First-principles data

Formula  Symmetry  Functional  Modulus of rigidity (G) [GPa]  Elastic modulus (E) [GPa]
Na<sub>2</sub>ZnGe  P6<sub>3</sub>/mmc, no. 194  r2SCAN  27  62
Ni<sub>12</sub>Al<sub>11</sub>Si  P3, no. 143  r2SCAN  99  249
La<sub>4</sub>Fe<sub>6</sub>O<sub>15</sub>  Cm, no. 8  r2SCAN  44  117
TcMn2Fe  Pmmm  r2SCAN  57  149